HfC (Fm-3m), cleavage on the (110) plane, cut between atomic planes 1.64 Å apart, with Hf and C outermost on both sides; RPBE on rescaled r2SCAN geometries (remark: not checked against measurements); relaxed work of separation W_sep in the 1×1 surface cell (both surfaces combined) 6.71 J/m²; unrelaxed cleavage energy (total for both faces) 7.29 J/m²; critical stress σ_c for rigid cleavage, estimated at the r²SCAN peak-stress opening 44.8 GPa
O diffusion along the coincidence interface of Ir(111) with two sheets of graphene, matched at 13:16 surface cells, rotated by 13.9°, graphene strained by -0.5% and -0.5%; rev-vdW-DF2 (remark: the same calculation in r2SCAN missed its lab check; an idealized interface); diffusion activation energy along [-101], including any defect formation 0.72 eV; diffusion activation energy along [1-21], including any defect formation 0.72 eV; activation energy in the easiest direction minus the bulk value -1.82 eV; Q_gb,min − Q_bulk + E_seg -5.38 eV
reaction Rh(CH2CHCHCH2)(Cp)* → Rh(Cp)* + CH2CHCHCH2* on Rh(211) precovered with 7.9 O per nm², 1.78 nm² cell; RPBE//rev-vdW-DF2 (remark: the surface itself rearranges; the layer rearranges into a higher form than its reference, and a lower one may exist; only an estimate, as no saddle converged; the reactant is unbound in this method, so this means little); transition-state energy relative to the adsorbed reactant 0.21 eV
amorphous GaZnO_x (Ga/Zn = 2/1), O atom (bonded to 2 Ga and 1 Zn at 1.82 to 1.92 Å), defect-free, quenched sample 7; r²SCAN (remark: such values missed their lab check; a learned potential made the glass); ¹⁷O NMR quadrupolar coupling parameter C_Q 5.01 MHz; electric field gradient asymmetry parameter 0.36
bare 2×2-reconstructed Si(111) containing adatoms and rest atoms, following iodine adsorption to 7.8 × 10¹⁴ cm⁻², reaction I(g) → I(surface), 1.53 nm² cell; HSE06//r2SCAN+rVV10 (remark: r2SCAN+rVV10 missed its lab check on metals; a rebuilt layer, which a real surface needn't reach); mean ΔE_rxn from zero up to this coverage -2.49 eV
amorphous Ga₂O₃ (a-Ga₂O₃), Ga atom (bonded to 5 O; 3.26 Å from the defect) at interstitial H (charge +1; as a hydroxyl; nearest metals Ga at 2.5 Å, Ga at 2.5 Å, Ga at 2.6 Å, Ga at 2.8 Å and Ga at 2.8 Å); HSE06 on r2SCAN geometries (remark: such values missed their lab check; a learned potential made the glass); ⁷¹Ga quadrupolar coupling constant C_Q 18.5 MHz
monoclinic zirconia (P2₁/c), Zn(Zr), net spin 2 μB at charge +2 and 1 μB at charge +1; HISS (remark: the same atoms are lower as another defect; one charge is never the lowest (negative U); such values missed their lab check); Franck–Condon relaxation energy in charge state +2 after a vertical transition from charge state +1 1.53 eV; electron–phonon coupling strength (Huang–Rhys factor) in charge state +2, from the geometry of charge state +1 55; effective phonon energy at charge +2, +2/+1 configuration coordinate 24 meV; Franck–Condon relaxation energy in charge state +1 after a vertical transition from charge state +2 1.58 eV; electron–phonon coupling strength (Huang–Rhys factor) in charge state +1, from the geometry of charge state +2 57; effective phonon energy at charge +1, +2/+1 configuration coordinate 24 meV
amorphous In-Ga-Zn-O (In:Ga:Zn = 3:1:1), Ga atom (bonded to 4 O; 3.91 Å from the defect) at interstitial H (charge -1; as a hydroxyl; nearest metals Ga at 2.4 Å, Ga at 2.4 Å, In at 3.0 Å, In at 3.0 Å and Zn at 3.3 Å); HSE06 on r2SCAN geometries (remark: such values missed their lab check; a learned potential made the glass; metals trap two of the electrons, and in HSE06 such forms are almost never as stable as charge +1; includes a lasting rearrangement of the glass; the sign means little, as η is near 1); ⁷¹Ga quadrupolar coupling constant C_Q 12.8 MHz
gaseous Ti(NHMe)(NMe2)2, name: bis(dimethylamido)(methylamido)titanium; ωB97M-V//ωB97X-D3(BJ) (remark: not checked against measurements); adiabatic ionization energy 5.83 eV
In–N bond cleavage in InF₂(H₂O)-NHIn(OH)₂(H₂O) (a cluster model of InN) by HCl in aqueous solution, 3 further explicit waters, etchant at 1 mol/L, its parts already together, a path on which the metal first binds the new group; ωB97M-V/SMD//B3LYP-D4 (remark: this method missed its lab check; includes the metal's uptake of water; the metal may hold too few waters; forms with a further bridge, which can be much lower, were left out); electronic energy of the entrance-channel complex relative to the separated-reactant asymptote -178.1 kJ/mol; electronic energy of the first transition state (In-Cl bond formation) relative to the separated reactants -155.8 kJ/mol; electronic energy change from separated reactants to the intermediate in which the metal has gained a ligand other than water and the bond is still intact -196.0 kJ/mol; E_elec(TS2, In–N breaking and H transfer) − E_elec(separated reactants) -123.9 kJ/mol; electronic energy of the product complex relative to the isolated reactants -191.9 kJ/mol
rocksalt magnesium oxide, N(O)–N(O), charge -1, spin 1/2, about D2h symmetry, nucleus: Mg with 1 N at 2.09 Å and 5 O at 2.12 to 2.14 Å, 2.09 Å from the atom with the most spin, mean of 4 alike; HSE06; ²⁵Mg quadrupolar coupling constant C_Q -7.36 MHz; asymmetry parameter η 0.15; net spin within the atom's Voronoi cell -0.002 electrons; local s-channel spin population (PAW-sphere projection) -0.001 electrons; local p-channel spin population (PAW-sphere projection) -0.001 electrons
N-doped antipolar Pbca Hf₀.₅Zr₀.₅O₂ (3.12% of anion sites) with charge-compensating vacancies on 1.56% of the O sites, clamped to the polar phase's (111) plane at +2% biaxial strain, in its own lowest orientation, one quasi-random Hf16Zr16O61N2 cell; PBEsol (remark: not checked against measurements); energy above the polar Pca2_1 film -3.8 meV per formula unit
zircon (ZrSiO₄), V(O)–V(O), charge -2, atom: Zr with 5 O at 2.14 to 2.52 Å and 1 Si at 2.69 Å, 1.7 Å from the defect; r²SCAN (remark: the vacancy's electrons may be shared out unevenly); ground-state Bader charge of Zr 2.03 e; change in Zr Bader charge relative to the perfect crystal -0.72 e
aqueous reaction with reactants H₂O₂ and SiF₂(OH)(CH₂SiH₃) and products H₂O and SiF₂(OH)(OCH₂SiH₃), undissociated molecules at 1 mol/L in pure water, no explicit solvent; r2SCAN-D4/SMD//B3LYP-D4 (remark: checked against only a few measurements); ΔG of reaction (25 °C) -293.0 kJ/mol
solid Ga(C8H13O3)3 (C8H13O3 has SMILES CC([O-])=CC(=O)OC(C)(C)C), molecular crystal, space group P21/c, 4 formula units per primitive cell, hypothetical packing copied from the Al analogue; PBE0-D4//rev-vdW-DF2 (remark: the same calculation in rev-vdW-DF2 missed its lab check on differences between like compounds); vibrationless sublimation energy Δ_subE at 0 K 137.0 kJ/mol; estimated sublimation enthalpy ΔH_sub at 298 K (static ΔE_sub − 2RT) 132.1 kJ/mol; D4 dispersion contribution to the static sublimation energy 169.7 kJ/mol
3-atom W nanocluster on the clean surface of hexagonal La₂O₃, (0001) orientation, unreacted with the surface; r2SCAN+rVV10 (remark: this method missed its lab check); heaped or upright minus flat-lying energy difference 1.99 eV
oxygen-deficient, lanthanum-doped HfO₂ in the polar Pca21 structure (compensating vacancies on 3.12% of O sites, dopants on 12.5% of cation sites and filling adjacent cation layers one by one along the c axis), stress-free, Hf28La4O62 cell, uniform polarization reversal through the tetragonal structure; LDA (remark: the same calculation in r2SCAN+rVV10 missed its lab check; the polar phase is strongly distorted; the tetragonal structure is no minimum here, so the path may pass by others; real films switch at far lower fields); intrinsic coercive field from the maximum slope of the switching path, forward 20.1 MV/cm; intrinsic switching field from the maximum slope of the energy path, backward 6.1 MV/cm
Ge(100)-2×1 with both atoms of every dimer capped by a single H, reaction Ge-H* + AlMe3 → Ge-Me* + AlHMe2 (ligand's swap with surface hydrogen), 1.28 nm² cell; transition-state theory on RPBE//r2SCAN+rVV10 (remark: not checked against measurements); lg(r/s⁻¹) per free surface site, gas → TS, 1 Torr, 100 °C -19.6; lg(r/s⁻¹) per free surface site, gas → TS, 1 Torr, 200 °C -15.6; lg(r/s⁻¹) per free surface site, gas → TS, 1 Torr, 300 °C -13.0; lg(r/s⁻¹) per free surface site, gas → TS, 1 Torr, 400 °C -11.2
CH2 adsorbed on Mo(110) precovered with 2.9 (CH3)3CN per nm², 1.75 nm² cell; rev-vdW-DF2; net Bader charge of the adsorbate -0.81 e; ΔΦ (after minus before adsorption) -0.03 eV; highest harmonic wavenumber of the adsorbate 2922 1/cm
OH-terminated amorphous Ta₂O₅ (4.7 OH nm⁻²), C atom (in C8H24N4Ta; bonded to 3 H and N; one of 8 alike) of the adsorbed product of the step O-H* + Ta(NMe2)5 → O-Ta(NMe2)4* + HNMe2, coverage 0.79 per nm²; PBEsol ΔSCF on r2SCAN+rVV10 geometries (remark: not checked against measurements; one small patch, and a learned potential made the glass; the surface is metastable, as it has a lower form; the product may have lower forms); shift of the C 1s binding energy relative to C bonded to 3 H and N in gaseous Ta(NMe2)5 -0.98 eV
amorphous In-Ga-Zn oxide (In:Ga:Zn = 3:2:1), Ga atom (bonded to 4 O at 1.82 to 1.87 Å), defect-free, quenched sample 7; HSE06 on r2SCAN geometries (remark: such values missed their lab check; a learned potential made the glass; the sign means little, as η is near 1); ⁷¹Ga quadrupolar coupling constant C_Q 11.8 MHz
reaction Al(acac)(CH3)* → Al(acac)* + CH3* on Al/Ru-terminated RuAl(110), acac: acetylacetonate; RPBE//rev-vdW-DF2 (remark: the top lies below the separated reactants or products); transition-state energy relative to the adsorbed reactant -0.46 eV
Zr(NEtMe)4 adsorbed on hydroxylated wurtzite ZnO(0001), with 5.6 bridging OH per nm², coverage 0.69 per nm², intact; HSE06-D3//r2SCAN+rVV10 (remark: not checked against measurements; partly dissociated, with a bond stretched by over 18%; the slab has an unscreened polarization field; a bond of the surface opens); adsorption energy, defined as E(adsorbate/surface) − E(surface) − E(free adsorbate) -2.83 eV
SiH₂Cl₂* on NbSi₂(10-12) (Si-terminated) with 6.5 Br per nm² pre-adsorbed, 1.53 nm² cell; optB88-vdW//rev-vdW-DF2 (remark: the same calculation in rev-vdW-DF2 missed its lab check on clean surfaces; the surface itself rearranges; an adsorbed state may be short-lived; it binds differently on the clean surface); adsorption energy penalty vs. the clean surface (positive = weaker binding) 0.33 eV
In₀.₅Ga₀.₅As(110) slab, initially bare, with Cl surface coverage of 12.3 atoms per square nanometre, removal of one surface atom as InCl(g), 1.46 nm² cell; r2SCAN+rVV10 (remark: not checked against measurements; a rebuilt layer, which a real surface needn't reach; an upper bound; the alloy is an ordered stand-in); energy required for removal at the least strongly held site found, any ligands being taken from the surface 2.24 eV
hydrogen interstitial (H_i) in a-Al-Sn-Zn-O with Al:Sn:Zn = 1:2:4, charge -1, with H bonded to Zn at 1.66 Å, Zn at 1.73 Å, and 2.58 Å from the nearest O; r²SCAN (remark: a learned potential made the glass; this method's wavenumbers just missed their lab check); highest-frequency H vibrational mode (harmonic) 1630 1/cm; Bader charge of the hydrogen atom -0.46 e
Pd(111) with its terrace covered by 1.0 Cl per nm², etch step *Pd + *Cl → PdCl(g) (the Pd is an adatom, and takes Cl from the terrace), 1.05 nm² cell; r2SCAN+rVV10 (remark: r2SCAN+rVV10's magnetism here may be an artefact; the saddle may be that of another motion); ZPE correction to E_a -0.01 eV
Be on Ni's site in amorphous Ni55W45, mean over sites; r²SCAN (remark: not checked against measurements; a learned potential made the glass; only 2 sites gave a value; sites were chosen for an easy hop of the host's atom); energy gained on bringing a Ni vacancy from far away to a neighbouring site -0.06 eV; vacancy-mediated migration barrier into an adjacent Ni vacancy 1.07 eV
monoclinic hafnium oxide (P2₁/c), Ba(Hf)–Ti(Hf), charge -1, spin 1/2, about C1 symmetry, nucleus: Ba with 8 O at 2.37 to 3.14 Å, part of the defect, 4.39 Å from the atom with the most spin; DD-PBE0 on HSE06 geometries (remark: this charge is never the stable one; the isotropic part lacks core polarization); isotropic ¹³⁷Ba hyperfine coupling a 49.7 MHz; anisotropic ¹³⁷Ba hyperfine parameter b (A∥ = a + 2b) 14.9 MHz
bare Cu(111), C atom (in C4CoO4; bonded to O and Co, and to Cu of the surface; one of 6 alike) of reacted Co2(CO)8 (split into 2 × C4CoO4 (on Cu)), coverage 1.14 per nm²; r2SCAN ΔSCF on r2SCAN+rVV10 geometries (remark: not checked against measurements; other products may be lower); core-level C 1s binding-energy shift (relative to C bonded to O and Co in gaseous Co2(CO)8, a mean over 6 such atoms, after adding the adsorbate-free surface's work function) -2.88 eV; initial-state part of the C 1s shift (relative to C bonded to O and Co in gaseous Co2(CO)8, a mean over 6 such atoms, after adding the adsorbate-free surface's work function) -0.14 eV; final-state (screening) part of the C 1s shift (relative to C bonded to O and Co in gaseous Co2(CO)8, a mean over 6 such atoms, after adding the adsorbate-free surface's work function) -2.74 eV
the gas-phase dissociation InMe3(SMe2) → InMe2(SMe2) + CH3; CCSD(T)//ωB97X-D3(BJ) (remark: not checked against measurements); bond dissociation energy (BDE) at 0 K 2.82 eV
ordered Hf₀.₅Zr₀.₅O₂ (Pc), Ta(Hf)–Oᵢ, an ordered alloy, in its lowest form at each charge; HSE06 (remark: not checked against measurements); lowest principal value of the elastic dipole tensor for q = +1, E_F = E_VBM (positive = expansive) -5.6 eV; intermediate principal value of the elastic dipole tensor (positive = expansive) for charge state +1, Fermi level at the VBM 6.0 eV; largest principal elastic dipole component, q = +1, Fermi level referenced to and set at the VBM (positive sign for lattice dilation) 10.9 eV